{"formula": "SiC", "sg": "P63mc", "case": "V_C defect at the basal 30° Shockley partial dislocation with C core, 4H polytype, Burgers vector 1/3⟨1-100⟩, line along ⟨11-20⟩, glide plane (0001), core structure: glide set, with its core atoms paired along the line, one defect per 12.3 Å of line", "xc": "HSE06 on r²SCAN geometries", "remark": "not checked against measurements", "bulk defect level (-1/-2) above E_v [eV]": 2.74}